Calculated properties

Calculations on gaseous InCl3 (name: indium trichloride) with binary-encounter-Bethe (BEB) theory on G0W0 levels//ωB97X-D3(BJ) (remark: not checked against measurements) yield a total electron ionization cross section at 200 eV of 10.5 Å², a total electron ionization cross section at 500 eV of 6.26 Å² and a total electron ionization cross section at 1000 eV of 3.82 Å². With HSE, we obtain for an iridium substitutional on tantalum in anosovite-type Ta3N5 (on the 8f site with 6 N neighbours at a mean 2.09 Å) (remark: spin-orbit coupling matters here, and is left out; less sure for a partly filled d or f shell; a charge may not be stable) a charge-state transition level (4+/5+) referenced to the VBM of 0.49 eV, a charge-state transition level (4+/5+) under the CBM of 1.78 eV, a charge-state transition level (3+/4+) referenced to the VBM of 0.64 eV, a charge-state transition level (3+/4+) under the CBM of 1.63 eV, a charge-state transition level (2+/3+) referenced to the VBM of 0.79 eV and a charge-state transition level (2+/3+) under the CBM of 1.48 eV.